First-principles data

Formula  System  Theory  Remark  O K-edge absorption cross section at the 1st of 4 peaks [Mb]  Absolute height of the 2nd of 4 peaks in the oxygen K-edge absorption spectrum [Mb]  Peak absorption cross section σ_peak at the oxygen K edge (3rd peak out of 4) [Mb]  Oxygen K-edge X-ray absorption cross section at peak 4 of 4 [Mb]
amorphous InGaZnO4 of low density (5.24 g/cm³)  O atom (neighbours Zn at 1.82 Å (which has 3 O), Ga at 1.88 Å (4 O), Zn at 1.90 Å (4 O); 2.99 Å from the defect) at an O vacancy (charge 0; the missing O was bonded to 2 Ga and 1 Zn; nearest metals Ga at 1.6 Å, Ga at 1.7 Å, Zn at 2.6 Å, Ga at 3.3 Å and Zn at 3.5 Å), 1 eV broadening, energy scale calibrated to ZnO's measured peak  r²SCAN with half a core hole  not checked against measurements; a learned potential made the glass  0.44  0.91  1.17  0.53